{"formula": "calcium titanate-type MgAl2O4", "xc": "DFT-r2SCAN", "CBM effective mass [mₑ]": 0.39}